Calculations on an O atom (bonded to 1 In, 1 Ga and 2 Zn; 3.23 Å from the defect) at an O vacancy holding one H (charge +1; as H on metal; the missing O was bonded to 2 In, 1 Ga and 1 Zn; nearest metals Ga at 1.8 Å, In at 2.2 Å, In at 2.6 Å, Zn at 3.6 Å and Zn at 3.7 Å) in InGaZnO4 (amorphous, low density, 5.53 g/cm³) with HSE06 on r2SCAN geometries (remark: such values missed their lab check; a learned potential made the glass; includes a lasting rearrangement of the glass) yield a quadrupole coupling C_Q of ¹⁷O of -3.81 MHz.